Calculated properties

crystal	space group	case	functional	ionisation energy [eV]
CaZnP (110)	C2/m, No. 12	7.4 Å thick film	DFT-HSE06	3.9